Computed values

When Rb₂PaU₂S₆ (C2/m) is calculated with r2SCAN+rVV10, the hole effective mass along the a axis is 8.4 m_0 and the hole effective mass along b is 9.1 m_0.
We ran DFT (r2SCAN) on LaEuGe₂O₇ (C2) and found that its hole mass 14° off the bc-plane normal is 13 m_0, its hole effective mass along b is 16 m_0 and its m* of holes at 14° from the c-axis is 17 m_0.
When CeHfGe2O8 (I-4m2) is calculated with DFT (r2SCAN), the basal-plane hole effective mass is 1.2 m_0 and the m*_h,∥c is 15 m_0.
We ran DFT (r2SCAN) on Zr₅Ti₇O₂₄ (P2) and found that its hole mass 31° off the bc-plane normal is 1.8 m_0, its hole eff. mass (13° from [101̄]) is 2.1 m_0 and its hole effective mass along b is 2.7 m_0.